DFT results

Fe4 Ga1 Ta1 [F-43m]
functional: r2SCAN
reflectivity for light of wavelength 450 nm: 51 %
reflectivity for light of wavelength 550 nm: 57 %
reflectivity for light of wavelength 633 nm: 56 %
reflectivity for light of wavelength 650 nm: 58 %

Cu1 Pt1 Te4 [P2/m]
functional: r2SCAN+rVV10
reflectivity for light of wavelength 450 nm: 51 %
reflectivity for light of wavelength 550 nm: 55 %
reflectivity for light of wavelength 633 nm: 54 %
reflectivity for light of wavelength 650 nm: 54 %

Cu2AuGeSe4 [I-42m]
functional: r2SCAN
reflectivity for light of wavelength 450 nm: 26 %
reflectivity for light of wavelength 550 nm: 23 %
reflectivity for light of wavelength 633 nm: 27 %
reflectivity for light of wavelength 650 nm: 28 %

Gd1 Mn2 O5 Ra1 [P4/mmm]
functional: r2SCAN+U
reflectivity for light of wavelength 450 nm: 14 %
reflectivity for light of wavelength 550 nm: 11 %
reflectivity for light of wavelength 633 nm: 9 %
reflectivity for light of wavelength 650 nm: 8 %

Al5 Ba1 Rh2 [Immm]
functional: r2SCAN
reflectivity for light of wavelength 450 nm: 42 %
reflectivity for light of wavelength 550 nm: 53 %
reflectivity for light of wavelength 633 nm: 60 %
reflectivity for light of wavelength 650 nm: 62 %

Au1 B1 Pd3 [Pm-3m]
functional: r2SCAN
reflectivity for light of wavelength 450 nm: 58 %
reflectivity for light of wavelength 550 nm: 65 %
reflectivity for light of wavelength 633 nm: 65 %
reflectivity for light of wavelength 650 nm: 64 %

As1 Mg1 Pd1 [F-43m]
functional: r2SCAN
reflectivity for light of wavelength 450 nm: 22 %
reflectivity for light of wavelength 550 nm: 12 %
reflectivity for light of wavelength 633 nm: 62 %
reflectivity for light of wavelength 650 nm: 67 %

As1 Ga1 Sb1 Sr2 [P21/m]
functional: r2SCAN+rVV10
reflectivity for light of wavelength 450 nm: 35 %
reflectivity for light of wavelength 550 nm: 31 %
reflectivity for light of wavelength 633 nm: 27 %
reflectivity for light of wavelength 650 nm: 28 %

Al2 Se1 Th2 [R-3m]
functional: r2SCAN+rVV10
reflectivity for light of wavelength 450 nm: 49 %
reflectivity for light of wavelength 550 nm: 47 %
reflectivity for light of wavelength 633 nm: 51 %
reflectivity for light of wavelength 650 nm: 53 %

Pd2HfSb [P4/mmm]
functional: r2SCAN
reflectivity for light of wavelength 450 nm: 48 %
reflectivity for light of wavelength 550 nm: 56 %
reflectivity for light of wavelength 633 nm: 57 %
reflectivity for light of wavelength 650 nm: 56 %

YTi2Pt9 [P4/mmm]
functional: r2SCAN
reflectivity for light of wavelength 450 nm: 62 %
reflectivity for light of wavelength 550 nm: 62 %
reflectivity for light of wavelength 633 nm: 59 %
reflectivity for light of wavelength 650 nm: 59 %

CaMgCu2 [R-3m]
functional: r2SCAN
reflectivity for light of wavelength 450 nm: 63 %
reflectivity for light of wavelength 550 nm: 72 %
reflectivity for light of wavelength 633 nm: 74 %
reflectivity for light of wavelength 650 nm: 75 %

Ca3Ni6Cu2Al [R-3m]
functional: r2SCAN
reflectivity for light of wavelength 450 nm: 52 %
reflectivity for light of wavelength 550 nm: 60 %
reflectivity for light of wavelength 633 nm: 63 %
reflectivity for light of wavelength 650 nm: 63 %

In2 Ru1 Y4 [C2/m]
functional: r2SCAN
reflectivity for light of wavelength 450 nm: 50 %
reflectivity for light of wavelength 550 nm: 53 %
reflectivity for light of wavelength 633 nm: 53 %
reflectivity for light of wavelength 650 nm: 53 %

Al2 Ni8 P1 [Immm]
functional: r2SCAN
reflectivity for light of wavelength 450 nm: 50 %
reflectivity for light of wavelength 550 nm: 56 %
reflectivity for light of wavelength 633 nm: 60 %
reflectivity for light of wavelength 650 nm: 61 %

Ca1 Ga3 Ru2 [Cmcm]
functional: r2SCAN
reflectivity for light of wavelength 450 nm: 35 %
reflectivity for light of wavelength 550 nm: 49 %
reflectivity for light of wavelength 633 nm: 58 %
reflectivity for light of wavelength 650 nm: 59 %

Y6In2CO [Fm-3m]
functional: r2SCAN
reflectivity for light of wavelength 450 nm: 52 %
reflectivity for light of wavelength 550 nm: 50 %
reflectivity for light of wavelength 633 nm: 54 %
reflectivity for light of wavelength 650 nm: 53 %

Mo1 Nb14 Sn1 [P4/mmm]
functional: r2SCAN
reflectivity for light of wavelength 450 nm: 56 %
reflectivity for light of wavelength 550 nm: 56 %
reflectivity for light of wavelength 633 nm: 63 %
reflectivity for light of wavelength 650 nm: 64 %

Bi2 In2 Sr1 [Cmcm]
functional: r2SCAN+rVV10
reflectivity for light of wavelength 450 nm: 67 %
reflectivity for light of wavelength 550 nm: 65 %
reflectivity for light of wavelength 633 nm: 61 %
reflectivity for light of wavelength 650 nm: 60 %

Al4 Pt3 Si1 Sr2 [P-4m2]
functional: r2SCAN
reflectivity for light of wavelength 450 nm: 59 %
reflectivity for light of wavelength 550 nm: 69 %
reflectivity for light of wavelength 633 nm: 67 %
reflectivity for light of wavelength 650 nm: 66 %

La1 Rh1 Sb1 [P63/mmc]
functional: r2SCAN+rVV10
reflectivity for light of wavelength 450 nm: 44 %
reflectivity for light of wavelength 550 nm: 35 %
reflectivity for light of wavelength 633 nm: 47 %
reflectivity for light of wavelength 650 nm: 47 %

Hf1 Ni1 Si2 Zr1 [C2/m]
functional: r2SCAN
reflectivity for light of wavelength 450 nm: 44 %
reflectivity for light of wavelength 550 nm: 49 %
reflectivity for light of wavelength 633 nm: 51 %
reflectivity for light of wavelength 650 nm: 50 %

Zr2TaSe6 [C2/m]
functional: r2SCAN+rVV10
reflectivity for light of wavelength 450 nm: 24 %
reflectivity for light of wavelength 550 nm: 43 %
reflectivity for light of wavelength 633 nm: 47 %
reflectivity for light of wavelength 650 nm: 46 %

PdCu2Ag [P4/mmm]
functional: r2SCAN
reflectivity for light of wavelength 450 nm: 54 %
reflectivity for light of wavelength 550 nm: 60 %
reflectivity for light of wavelength 633 nm: 64 %
reflectivity for light of wavelength 650 nm: 65 %

F1 In1 [Pnma]
functional: r2SCAN+rVV10
reflectivity for light of wavelength 450 nm: 35 %
reflectivity for light of wavelength 550 nm: 31 %
reflectivity for light of wavelength 633 nm: 30 %
reflectivity for light of wavelength 650 nm: 30 %

Mg3Cu [Pnma]
functional: r2SCAN
reflectivity for light of wavelength 450 nm: 84 %
reflectivity for light of wavelength 550 nm: 84 %
reflectivity for light of wavelength 633 nm: 85 %
reflectivity for light of wavelength 650 nm: 85 %

Ge3 Y2 Zn6 [P-62m]
functional: r2SCAN
reflectivity for light of wavelength 450 nm: 63 %
reflectivity for light of wavelength 550 nm: 60 %
reflectivity for light of wavelength 633 nm: 60 %
reflectivity for light of wavelength 650 nm: 59 %

Au1 Cd2 Li2 [C2/m]
functional: r2SCAN
reflectivity for light of wavelength 450 nm: 71 %
reflectivity for light of wavelength 550 nm: 82 %
reflectivity for light of wavelength 633 nm: 81 %
reflectivity for light of wavelength 650 nm: 80 %

Cu1 In1 Se2 Te1 Zr1 [Cmcm]
functional: r2SCAN+rVV10
reflectivity for light of wavelength 450 nm: 42 %
reflectivity for light of wavelength 550 nm: 43 %
reflectivity for light of wavelength 633 nm: 48 %
reflectivity for light of wavelength 650 nm: 48 %

Fe1 Mo1 V2 [P4/mmm]
functional: r2SCAN
reflectivity for light of wavelength 450 nm: 57 %
reflectivity for light of wavelength 550 nm: 59 %
reflectivity for light of wavelength 633 nm: 58 %
reflectivity for light of wavelength 650 nm: 59 %

N2 Sn3 Sr7 [Cmmm]
functional: r2SCAN
reflectivity for light of wavelength 450 nm: 38 %
reflectivity for light of wavelength 550 nm: 39 %
reflectivity for light of wavelength 633 nm: 37 %
reflectivity for light of wavelength 650 nm: 37 %

Ca2Cu17 [R-3m]
functional: r2SCAN
reflectivity for light of wavelength 450 nm: 57 %
reflectivity for light of wavelength 550 nm: 59 %
reflectivity for light of wavelength 633 nm: 68 %
reflectivity for light of wavelength 650 nm: 71 %